Compound  Case  Functional  Remark  log10 of the frequency factor for reaction of the adsorbed molecule in s⁻¹ at 250 °C  log10 of the surface reaction rate constant relative to the adsorbed state, k in s⁻¹, T = 250 °C
amorphous TiO2 with 4.1 OH per nm²  reaction HfCl4 → HfCl4* (between the inhibitors) at a full inhibitor layer of 3-hexyne (bound by hexyne + H* → C6H11*; 2.7 per nm²), 1.46 nm² cell, gas at 10 Pa  transition-state theory on r2SCAN+rVV10  not checked against measurements; a lower path may exist; from a constrained structure, not a true saddle; one patch of a glass that a learned potential made; the top may be a constrained point on the way into the layer; with estimated vibrations  13.5  -2.8
bare Cu(111) surface  reaction HfCpCl3 → Hf(C5H5)Cl2* + Cl* (HfCpCl3 = trichloro(cyclopentadienyl)hafnium) at a full inhibitor layer of butanethiol (bound by BuSH → C4H9S* + ½ H2; 6.1 per nm²), surface cell area 1.48 nm², p = 10 Pa  transition-state theory on r2SCAN+rVV10  not checked against measurements; a surface atom is drawn up, over an unknown barrier; from a constrained structure, not a true saddle; its electronic state is in doubt; with estimated vibrations  12.7  -23.8
bare Ru(0001) surface  reaction Ru(chd)(CO)3 → Ru(chd)(CO)2* + CO* (Ru(chd)(CO)3 = tricarbonyl(1,3-cyclohexadiene)ruthenium) at a full inhibitor layer of butanethiol (bound by BuSH → C4H9S* + ½ H2; 5.7 per nm²), less one molecule per cell,, surface cell area 1.57 nm², p = 10 Pa  transition-state theory on r2SCAN+rVV10  not checked against measurements; from a constrained structure, not a true saddle; other bonds change too; the inhibitors move aside, over an unknown barrier; the top may be a constrained point on the way into the layer; with estimated vibrations  10.6  -1.3
amorphous HfO2 with 6.7×10¹⁴ OH/cm²  reaction O-[C4H12NSi]* + Ru(EtCp)2 → O-Ru(EtCp)* + [C4H12NSi]EtCp (Ru(EtCp)2 = bis(ethylcyclopentadienyl)ruthenium) at a full inhibitor layer of bis(dimethylamino)dimethylsilane (bound by SiMe2(NMe2)2 + H* → SiC4H12N* + C2H7N; 1.7 per nm²), surface cell area 1.19 nm², p = 10 Pa  transition-state theory on r2SCAN+rVV10  not checked against measurements; from a constrained structure, not a true saddle; one patch of a glass that a learned potential made; with estimated vibrations  12.5  -38.3